{"compound": "isolated H⁰–Ti⁰ atom pair", "system": "lowest electronic state found, relative to the separated-atom limit", "method": "scalar-relativistic LDA", "remark": "not checked against measurements", "interaction potential at an internuclear distance of 0.6 Å [eV]": 37.79, "interaction potential at an internuclear distance of 0.7 Å [eV]": 22.13, "interaction potential at an internuclear distance of 0.8 Å [eV]": 13.07, "interaction potential at an internuclear distance of 0.9 Å [eV]": 7.478, "interaction potential at an internuclear distance of 1 Å [eV]": 3.808, "interaction potential at an internuclear distance of 1.1 Å [eV]": 1.349}
{"compound": "an isolated pair of neutral Mo and Hg atoms", "system": "lowest electronic state found, relative to the separate atoms", "method": "scalar-relativistic LDA", "remark": "not checked against measurements", "interaction potential at an internuclear distance of 0.9 Å [eV]": 435.0, "interaction potential at an internuclear distance of 1 Å [eV]": 269.6, "interaction potential at an internuclear distance of 1.1 Å [eV]": 171.2, "interaction potential at an internuclear distance of 1.2 Å [eV]": 111.0, "interaction potential at an internuclear distance of 1.3 Å [eV]": 73.34, "interaction potential at an internuclear distance of 1.4 Å [eV]": 49.07}
{"compound": "isolated Al⁰–Mn⁰ atom pair", "system": "lowest electronic state found, relative to the separated-atom limit", "method": "scalar-relativistic PBE0", "remark": "not checked against measurements", "interaction potential at an internuclear distance of 1.6 Å [eV]": 4.751, "interaction potential at an internuclear distance of 1.8 Å [eV]": 1.814, "interaction potential at an internuclear distance of 2 Å [eV]": 0.446, "interaction potential at an internuclear distance of 2.2 Å [eV]": -0.200}
{"compound": "isolated N⁰–Zn⁰ atom pair", "system": "lowest electronic state found, relative to the separated-atom limit", "method": "scalar-relativistic ωB97M-V", "remark": "not checked against measurements", "interaction potential at an internuclear distance of 0.9 Å [eV]": 47.94, "interaction potential at an internuclear distance of 1 Å [eV]": 29.80, "interaction potential at an internuclear distance of 1.1 Å [eV]": 18.34, "interaction potential at an internuclear distance of 1.2 Å [eV]": 10.94, "interaction potential at an internuclear distance of 1.3 Å [eV]": 6.338, "interaction potential at an internuclear distance of 1.4 Å [eV]": 3.558}
{"compound": "isolated neutral Ne–Ne diatomic system", "system": "lowest electronic state found, relative to the separated-atom limit", "method": "scalar-relativistic LDA", "remark": "the same calculation in r2SCAN missed its lab check on noble gases' repulsion below 80 eV", "interaction potential at an internuclear distance of 1.4 Å [eV]": 5.488, "interaction potential at an internuclear distance of 1.5 Å [eV]": 3.366, "interaction potential at an internuclear distance of 1.6 Å [eV]": 2.044, "interaction potential at an internuclear distance of 1.8 Å [eV]": 0.717, "interaction potential at an internuclear distance of 2 Å [eV]": 0.221, "interaction potential at an internuclear distance of 2.2 Å [eV]": 0.046}
{"compound": "isolated W⁰–Tl⁰ atom pair", "system": "lowest electronic state found, relative to the separated-atom limit", "method": "scalar-relativistic LDA", "remark": "not checked against measurements", "interaction potential at an internuclear distance of 1 Å [eV]": 334.6, "interaction potential at an internuclear distance of 1.1 Å [eV]": 212.1}
{"compound": "isolated Rb⁰–Bi⁰ atom pair", "system": "lowest electronic state found, relative to the separated-atom limit", "method": "scalar-relativistic r2SCAN", "remark": "not checked against measurements; lacks spin-orbit coupling, which matters here", "interaction potential at an internuclear distance of 1.8 Å [eV]": 15.25, "interaction potential at an internuclear distance of 2 Å [eV]": 7.582, "interaction potential at an internuclear distance of 2.2 Å [eV]": 3.803, "interaction potential at an internuclear distance of 2.4 Å [eV]": 1.952, "interaction potential at an internuclear distance of 2.6 Å [eV]": 0.534, "interaction potential at an internuclear distance of 2.8 Å [eV]": -0.224}
{"compound": "isolated Cr⁰–Y⁰ atom pair", "system": "lowest electronic state found, relative to the separated-atom limit", "method": "scalar-relativistic CCSD(T)", "remark": "not checked against measurements", "interaction potential at an internuclear distance of 1.5 Å [eV]": 9.375, "interaction potential at an internuclear distance of 1.8 Å [eV]": 1.535, "interaction potential at an internuclear distance of 2 Å [eV]": 0.335, "interaction potential at an internuclear distance of 2.2 Å [eV]": 0.028}
{"compound": "an isolated pair of neutral F and Pt atoms", "system": "lowest electronic state found, relative to the separate atoms", "method": "scalar-relativistic Hartree-Fock", "remark": "not checked against measurements", "interaction potential at an internuclear distance of 0.6 Å [eV]": 566.9, "interaction potential at an internuclear distance of 0.7 Å [eV]": 319.0}
{"compound": "an isolated pair of neutral O and Lu atoms", "system": "lowest electronic state found, relative to the separate atoms", "method": "scalar-relativistic LDA", "remark": "not checked against measurements", "interaction potential at an internuclear distance of 1.1 Å [eV]": 20.89, "interaction potential at an internuclear distance of 1.2 Å [eV]": 8.956, "interaction potential at an internuclear distance of 1.3 Å [eV]": 1.398, "interaction potential at an internuclear distance of 1.4 Å [eV]": -3.376, "interaction potential at an internuclear distance of 1.5 Å [eV]": -6.241}
{"compound": "an isolated pair of neutral Ni and Rh atoms", "system": "lowest electronic state found, relative to the separate atoms", "method": "scalar-relativistic r2SCAN", "remark": "not checked against measurements", "interaction potential at an internuclear distance of 1.3 Å [eV]": 24.93, "interaction potential at an internuclear distance of 1.4 Å [eV]": 14.15, "interaction potential at an internuclear distance of 1.5 Å [eV]": 7.374, "interaction potential at an internuclear distance of 1.6 Å [eV]": 3.117, "interaction potential at an internuclear distance of 1.8 Å [eV]": -0.935, "interaction potential at an internuclear distance of 2 Å [eV]": -2.127}
{"compound": "isolated Mo⁰–Tc⁰ atom pair", "system": "lowest electronic state found, relative to the separated-atom limit", "method": "scalar-relativistic ωB97M-V", "remark": "not checked against measurements", "interaction potential at an internuclear distance of 1.3 Å [eV]": 33.45, "interaction potential at an internuclear distance of 1.4 Å [eV]": 17.61, "interaction potential at an internuclear distance of 1.5 Å [eV]": 8.049, "interaction potential at an internuclear distance of 1.6 Å [eV]": 2.637, "interaction potential at an internuclear distance of 1.8 Å [eV]": -1.483, "interaction potential at an internuclear distance of 2 Å [eV]": -2.048}
{"compound": "an isolated pair of neutral Fe and Sb atoms", "system": "lowest electronic state found, relative to the separate atoms", "method": "scalar-relativistic Hartree-Fock", "remark": "not checked against measurements", "interaction potential at an internuclear distance of 1.3 Å [eV]": 49.07, "interaction potential at an internuclear distance of 1.4 Å [eV]": 33.22, "interaction potential at an internuclear distance of 1.5 Å [eV]": 22.81, "interaction potential at an internuclear distance of 1.6 Å [eV]": 15.80, "interaction potential at an internuclear distance of 1.8 Å [eV]": 7.316, "interaction potential at an internuclear distance of 2 Å [eV]": 3.356}
{"compound": "isolated N⁰–Ne⁰ atom pair", "system": "lowest electronic state found, relative to the separated-atom limit", "method": "scalar-relativistic r2SCAN", "remark": "not checked against measurements", "interaction potential at an internuclear distance of 1.3 Å [eV]": 5.855, "interaction potential at an internuclear distance of 1.4 Å [eV]": 4.796, "interaction potential at an internuclear distance of 1.5 Å [eV]": 3.968, "interaction potential at an internuclear distance of 1.6 Å [eV]": 2.717, "interaction potential at an internuclear distance of 1.8 Å [eV]": 1.251, "interaction potential at an internuclear distance of 2 Å [eV]": 0.560}
{"compound": "an isolated pair of neutral Cl and V atoms", "system": "lowest electronic state found, relative to the separate atoms", "method": "scalar-relativistic Hartree-Fock", "remark": "not checked against measurements", "interaction potential at an internuclear distance of 0.5 Å [eV]": 839.7, "interaction potential at an internuclear distance of 0.6 Å [eV]": 501.3, "interaction potential at an internuclear distance of 0.7 Å [eV]": 310.7, "interaction potential at an internuclear distance of 0.8 Å [eV]": 188.6, "interaction potential at an internuclear distance of 0.9 Å [eV]": 116.8, "interaction potential at an internuclear distance of 1 Å [eV]": 75.06}
{"compound": "isolated Cu⁰–Hf⁰ atom pair", "system": "lowest electronic state found, relative to the separated-atom limit", "method": "scalar-relativistic LDA", "remark": "not checked against measurements", "interaction potential at an internuclear distance of 0.35 Å [eV]": 7421.8, "interaction potential at an internuclear distance of 0.4 Å [eV]": 4986.8, "interaction potential at an internuclear distance of 0.45 Å [eV]": 3467.3, "interaction potential at an internuclear distance of 0.5 Å [eV]": 2479.1, "interaction potential at an internuclear distance of 0.6 Å [eV]": 1324.0, "interaction potential at an internuclear distance of 0.7 Å [eV]": 716.1}